{"compound": "Zr2Ru2AsP", "space_group": "P-6", "method": "DFT-LDA", "DOS near EF (about ±0.4 eV) [states/eV per atom]": 0.500}
{"compound": "WMoB4", "space_group": "R-3m", "system": "-1.5% biaxial strain in the (10-10) plane", "method": "DFT-LDA", "DOS near EF (about ±0.4 eV) [states/eV per atom]": 0.271}
{"compound": "rhodium iridium oxide (RhIrO₄)", "space_group": "Pmn2₁, no. 31", "method": "RPBE", "DOS near EF (about ±0.4 eV) [states/eV per atom]": 0.512}
{"compound": "tin molybdenum telluride (SnMoTe₄)", "space_group": "P2₁/m, no. 11", "system": "at 4 GPa", "method": "DFT-LDA", "DOS near EF (about ±0.4 eV) [states/eV per atom]": 0.479}
{"compound": "nickel cobalt silicide (NiCo₃Si₈)", "space_group": "Cmmm, no. 65", "system": "under biaxial strain of +1.6% in the (010) plane", "method": "DFT (PBE)", "DOS near EF (about ±0.4 eV) [states/eV per atom]": 0.278, "E_strain [meV atom⁻¹]": 4.125, "mean biaxial stress (tension positive) [GPa]": 3.228}
{"compound": "SnSi7C4Ge4", "space_group": "P3m1", "method": "DFT (PBE)", "DOS near EF (about ±0.4 eV) [states/eV per atom]": 0.278}
{"compound": "zirconium cobalt germanide (Zr₄Co₇Ge₆)", "space_group": "Im-3m, no. 229", "system": "uniaxial [001] strain of +1%, laterally clamped", "method": "revPBE", "DOS near EF (about ±0.4 eV) [states/eV per atom]": 0.561, "E_strain [meV atom⁻¹]": 1.204, "uniaxial stress σ (positive in tension) [GPa]": 2.607}
{"compound": "Sc-Ir-Co compound Sc₄Ir₇Co", "space_group": "C2/m, no. 12", "system": "uniaxial [001] strain of +2.4%, laterally clamped", "method": "r2SCAN meta-GGA", "DOS near EF (about ±0.4 eV) [states/eV per atom]": 0.808}